trigonal F6LiTiTl (P312, trigonal), biaxially strained by +3% in the (0001) plane; r2SCAN; E_strained − E_unstrained 3.902 meV atom⁻¹; mean biaxial stress (tension positive) 1.603 GPa
orthorhombic C2GeNi4Sc2Si (Amm2, orthorhombic); r2SCAN; mass per unit volume 5.994 g/cm^3; mean nearest-neighbour distance 2.020 Å; cell parameter a 6.574 Å; unit cell dimension b 3.425 Å; lattice parameter c 11.06 Å; mean first-shell distance at the Ni site 1.810 Å